Simulation summary

We ran DFT (PBE) on Sr2ZrHfO6 (P4mm) (remark: doubtful) and found that its hole effective mass (harmonic mean over directions) is 1.489 m_e.